According to r2SCAN+rVV10, a free-standing (101) film of 6 cation layers cut from tetragonal (P42/nmc) Hf0.5Zr0.5O2 (indexed on a 3.6 × 3.6 × 5.2 Å cell, Hf and Zr in alternate planes, bare, doped with 1 Sr for Hf and 1 O vacancy per 45 Å² cell, dopants in the second cation layer) (remark: not checked against measurements; the doped film is only metastable; the k-mesh can miss a band edge) has an ionisation energy (face near the dopants) of 6.19 eV, an ionisation energy (far face) of 7.15 eV, an electron affinity (face near the dopants) of 1.97 eV, an electron affinity (far face) of 2.93 eV and a calculated band gap (counting any surface states) of 4.22 eV.
At the r2SCAN level, a Ga atom (bonded to 4 O; 3.39 Å from the defect) at interstitial H (charge -1; as H on metal; nearest metals Zn at 1.6 Å, Zn at 1.6 Å, In at 2.7 Å, Zn at 3.1 Å and Zn at 3.2 Å) in In-Ga-Zn oxide (amorphous, 1:3:6 metal atomic ratio) (remark: such values missed their lab check; a learned potential made the glass; usually not the lowest form at this charge; includes a lasting rearrangement of the glass) shows a quadrupole coupling C_Q of ⁷¹Ga of 8.8 MHz and a field-gradient asymmetry η of 0.68.
According to r2SCAN molecular dynamics, a recoiling Si atom in Si [Fd-3m] (bonded to 4 Si, 144-atom cell at 0 K, kicked along [0.83 -0.98 -1], 5° from pointing at a bonded neighbour, on a line that passes 0.2 Å from the Si atom 2.4 Å ahead) (remark: not checked against measurements; may be too low, as the damage wasn't relaxed; from the kinematics of one head-on collision with a free atom) has a minimum H ion energy to give the threshold recoil (for any lasting damage) of 102 eV, a minimum He ion energy to give the threshold recoil (for any lasting damage) of 31.4 eV, a minimum B ion energy to give the threshold recoil (for any lasting damage) of 17.1 eV, a minimum F ion energy to give the threshold recoil (for any lasting damage) of 14.2 eV, a minimum Ar ion energy to give the threshold recoil (for any lasting damage) of 14.1 eV and a minimum As ion energy to give the threshold recoil (for any lasting damage) of 17.3 eV.
At the harmonic transition-state theory on r2SCAN+rVV10//rev-vdW-DF2 level, the reaction Al(N(CH3)2)3I* → Al(N(CH3)2)2I* + N(CH3)2* on Al-terminated Al3Ti(110) (remark: the same calculation in rev-vdW-DF2 missed its lab check on barriers) shows a log10 of the forward rate constant in s⁻¹ (200 °C) of 8.8, a log10 of the forward rate constant in s⁻¹ (300 °C) of 9.5, a log10 of the forward rate constant in s⁻¹ (400 °C) of 10.1 and a log10 of the backward rate constant in s⁻¹ (300 °C, per site at unit coverages) of -1.1.
At the transition-state theory on r2SCAN+rVV10 level, the reaction C4H9S* + H2O → BuSH + OH* at a full inhibitor layer of butanethiol (bound by BuSH → C4H9S* + ½ H2; 6.1 per nm²) on bare Cu(111) surface (1.48 nm² surface unit cell, gas-phase pressure of 10 Pa) (remark: this method missed its lab check on layers' densities and losses; a higher saddle may lie on the way) shows a log10 of the net rate per site in s⁻¹, ignoring competing reactions (150 °C) of -12.7, a log10 of the net rate per site in s⁻¹, ignoring competing reactions (250 °C) of -9.0, a log10 of the net rate per site in s⁻¹, ignoring competing reactions (350 °C) of -6.8 and a log10 of the net rate per site in s⁻¹, ignoring competing reactions (450 °C) of -5.5.
At the BEEF-vdW on rescaled rev-vdW-DF2 geometries level, subsurface interstitial C under the Si-terminated Mo3Si(110) surface (1.5 C atoms/nm², most stable site up to 2.15 Å deep) (remark: the same calculation in rev-vdW-DF2 missed its lab check on pure metals) shows an absorption energy (C taken from gaseous CH4 minus 2 H2, negative if exothermic) of 2.59 eV and an energy relative to C on the surface of 0.11 eV.
According to LAK on r2SCAN geometries, an O atom (of a hydroxyl; neighbours Ga at 1.92 Å (which has 5 O), Zn at 1.94 Å (5 O); H at 0.988 Å; 0.99 Å from the defect) at an O vacancy holding two H (charge +2; as one H on metal and a hydroxyl; the missing O was bonded to 2 In and 1 Ga; nearest metals In at 2.1 Å, In at 2.4 Å, Ga at 2.4 Å, Ga at 3.2 Å and Zn at 3.5 Å) in In-Ga-Zn oxide (amorphous, 3:1:2 metal atomic ratio) (remark: such values missed their lab check; a learned potential made the glass) has a quadrupole coupling C_Q of ¹⁷O of -5.11 MHz and a field-gradient asymmetry η of 0.32.
According to HSE06 on r2SCAN geometries, the 96 O atoms in amorphous InGaZnO4 (cooled at 3 K/ps) (defect-free, quenched sample 2) (remark: such values missed their lab check; a learned potential made the glass) has a mean size of the quadrupole coupling C_Q of ¹⁷O (over all) of 4.00 MHz, a mean size of the quadrupole coupling C_Q of ¹⁷O (over the 54 bonded to 3 metals) of 4.95 MHz and a mean size of the quadrupole coupling C_Q of ¹⁷O (over the 42 bonded to 4 metals) of 2.78 MHz.